r2SCAN+rVV10 shifted to the HSE06 gap gives CsSbCl4 (C2/m) a refractive index at 589 nm (at 56° from c) of 1.90, a refractive index at 589 nm (at 30° from a) of 2.03 and a refractive index at 589 nm (along b) of 2.06.

r²SCAN gives Ta4InAlC2 (P-6m2) a field gradient Vzz (In) of -18.6 ×10²¹ V/m², a field gradient's asymmetry (In) of 0.00, a quadrupole coupling size (In) of 347 MHz, a highest NQR line (In) of 57.9 MHz, a field gradient Vzz (Al) of -4.07 ×10²¹ V/m² and a field gradient's asymmetry (Al) of 0.00.